Calculated properties

[Stillinger-Weber (force field)] Zn2CdSe2S [Cc, no. 9]: shear modulus (Hill average) = 33.81 GPa, Young's modulus (Hill average) = 87.16 GPa, highest zone-centre vibration of the computed cell = 432.7 cm⁻¹, energy of mixing from CdZn2Se3 and CdZn2S3 in the Cc structure = 6.218 meV/atom, Poisson's ratio (Hill average) = 0.289, longitudinal speed of sound in a polycrystal = 4.717 km/s
[DFT (r2SCAN)] Heusler SnPd2Ti: volume = 17 Å³/atom
[DFT (r2SCAN)] wolframite-type TaScO4, uniaxial strain ε = +2% along [100]: volume = 12 Å³/atom
[DFT-PBEsol] Be2Si2P3As [C2, no. 5]: hole mass (harmonic mean over directions) = 0.285 m_e, shear modulus (Hill average) = 67.34 GPa, Young's modulus (Hill average) = 163.1 GPa, Poisson's ratio (Hill average) = 0.211, longitudinal speed of sound in a polycrystal = 7.889 km/s